Simulation summary

MgCdS2 (space group R3m), (11-20) surface, 6.1 Å film by HSE06@PBE → ionisation energy 6.76 eV
ZrNbCN (space group R3m), (11-20) surface, 9.6 Å film by PBEsol → work function φ 3.27 eV
WRuO4 (space group No. 113), (001) surface plane, 17.0 Å film by RPBE (remark: doubtful: the gap is so narrow that the bands may be crossed or inverted) → calculated direct band gap 0.115 eV
ordered TiNiGe0.5Si0.5 (space group No. 31), (100) surface plane, 3.6 Å film by PBE → conduction band minimum below the vacuum level 4.06 eV
Ge2SiN4 (space group No. 11) by HSE06@PBE → calculated direct band gap 4.584 eV
ordered Ge0.625Si0.375 (space group No. 8), neutral V_Ge (site 1 of 5), 32-atom cell by PBEsol → calculated HOMO-LUMO energy gap ΔEHL 0.000 eV
ordered Ga0.5Al0.5As0.5Sb0.5 (space group No. 156), (11-20) surface plane, 8.5 Å film by HSEsol → conduction band minimum below the vacuum level 3.79 eV
ordered PbSe0.5Te0.5 (space group No. 12), (100) surface plane, 21.7 Å film by MACE-MPA-0 (machine-learned potential) → surface energy σ 0.24 J m⁻²
Ge2N2O (space group No. 36), (010) surface plane, 11.6 Å film by LDA → ionisation energy 6.79 eV
TiSi, slab model of the (010) surface, about 13 Å thick, with Hf for the outermost Ti by PBE → calculated band-gap energy 0.00 eV
ordered CuIn0.5Al0.5O2 (space group No. 187) by PBEsol → a 3.069 Å, c lattice constant 23.07 Å
CdBi2O6 (space group No. 31) by MACE-MPA-0+D3(BJ) (machine-learned potential) → bulk modulus B0 95 GPa